When WTaCSe2 (space group P3m1, #156) is calculated with rVV10, the volume per atom is 17.4 Å³/atom.
We ran HSE06 on InCu2Mg3 (space group P4/mmm, #123) (+0.75% equibiaxial strain in (001)) and found that its electronic density of states near the Fermi level (within about 0.2 eV) is 0.278 states/eV per atom.
We ran MACE-MPA-0+D3(BJ) (machine-learned potential) on CaC2N2SeS (space group P-1, #2) and found that its incompressibility is 22 GPa.
We ran PBEsol on YRu2SiP (space group I4mm) and found that its wavenumber of the lowest-lying optical phonon at the Brillouin zone centre (negative if imaginary) is 141.2 cm^-1.
When AlSc3N4 (space group C2/m, #12) ((001) in-plane biaxial strain of +1.5%, no out-of-plane cell relaxation) is calculated with B3LYP, the theoretical direct gap E_g,dir is 2.806 eV.
When ZnHgMgS3 (space group P3m1, #156) is calculated with PBEsol, the incompressibility is 64 GPa.
We ran r²SCAN on Cu3Mg2S4Te (space group R3m, #160) (+3% [0001] uniaxial strain, lateral dimensions fixed) and found that its wavenumber of the lowest-lying optical phonon at the Brillouin zone centre (negative if imaginary) is 23.46 cm^-1.
We ran vdW-DF2 on ZrTi2Al2 (space group P4/mbm) and found that its heat of formation is -0.33 eV atom⁻¹.
We ran r²SCAN+SOC on CaMg3La2 (space group P4/mmm) and found that its volume per atom is 31.6 Å³/atom.
We ran HSE06 on Mo2Ti3Si2C7 (space group R3m, #160) (-2.25% equibiaxial strain in (0001)) and found that its volume per atom is 11.7 Å³/atom.
When beryllium telluride (space group P4_2/mnm, #136) is calculated with PBEsol, the heat of formation is -0.28 eV atom⁻¹.
When LiMgBi (space group P63mc) is calculated with r²SCAN, the electron effective mass is 0.06 m₀.